Calculated properties

Task: estimate the r²SCAN result for Re_Ti in NiAs-type titanium monoselenide (1 in 18).
Answer: DOS near E_F (about ±0.4 eV) 0.708 states/eV per atom

Task: estimate the HSE06 result for a (110) slab of intermetallic Sc2RhZn (space group Fm-3m) (11.5 Å film) (remark: doubtful).
Answer: DOS near E_F (about ±0.2 eV) 0.530 states/eV per atom

Q: What does r²SCAN give for Ba substituting for Sr in Sr2VNbO6 (space group C2/m) (1 in 6) (remark: doubtful)?
A: The substitution energy is 0.2 eV.

Q: What does PET-MAD-S 1.6 (machine-learned potential) give for the (100) surface of Cd3Hg2S3Se2 (space group C2) (9.4 Å film)?
A: The γ_surf is 0.5 J/m^2.

Q: What does r²SCAN+D3(BJ) give for a free-standing 2D crystal of C2CuF6O6S2 (space group P-1) (2 layers)?
A: The net magnetization is 0.1 μ_B/atom.

Task: estimate the r²SCAN result for intermetallic Sc2HfGa (space group P4/mmm) (remark: doubtful).
Answer: mean carrier speed at the Fermi energy 3.027 10⁵ m/s

Q: What does SCAN0 give for Va_In⁰ (site 5 of 6) in AlAs3In6P4 (space group Cm) (42-atom cell)?
A: The computed energy of the lowest unoccupied state relative to the highest occupied state is 0.000 eV.

Task: estimate the r²SCAN result for a neutral O vacancy in ZnO (space group Pm-3n) (24-atom cell).
Answer: lowest photon energy hν with α ≥ 10 μm⁻¹ 2.229 eV, reflectivity R(λ = 589 nm) 20.33 %, real part of the complex refractive index at 589 nm 2.638, extinction coefficient κ (λ = 589 nm) 0.100, real part of the complex refractive index at 193 nm 1.623 and extinction coefficient κ (λ = 193 nm) 0.475

Q: What does PBEsol give for Ta_Hf (6-fold site) in hafnium silicide Hf5Si4 (space group P41212) (1 in 20)?
A: The DOS near E_F (about ±0.4 eV) is 0.473 states/eV per atom.

Q: What does N12 give for Ga4N3P (space group Pmn21)?
A: The computed widest gap in the density of states around E_F is 1.545 eV and the computed energy of the lowest unoccupied state relative to the highest occupied state is 1.545 eV.

Q: What does PBEsol give for S_Te in Cd2SeTe (space group I-42d) (1 in 8) (remark: doubtful)?
A: The computed widest gap in the density of states around E_F is 0.508 eV.

Task: estimate the PBEsol result for a (110) slab of intermetallic Ta5Ru (space group P4/mmm) (9.1 Å film).
Answer: workfunction 4.7 eV

Task: estimate the r²SCAN result for a (001) slab of intermetallic CaZnSn (space group Pnma) (7.9 Å film).
Answer: DOS near E_F (about ±0.2 eV) 0.186 states/eV per atom

Task: estimate the AM05 result for a (110) slab of sodium silver chloride Na2AgCl3 (space group I4/mmm) (11.1 Å film).
Answer: γ_surf 0.1 J/m^2

Task: estimate the HSE06 result for a (10-10)-cut slab of intermetallic Sc2Co3Al (about 9 Å thick (on the ordered crystal's own axes), with Ni for the outermost Co) (remark: doubtful).
Answer: workfunction 3.5 eV

Q: What does PBEsol give for Bi substituting for Ba (10-fold site) in Ba3SiO5 (space group I4/mcm) (1 in 12) (remark: doubtful)?
A: The computed widest gap in the density of states around E_F is 1.203 eV.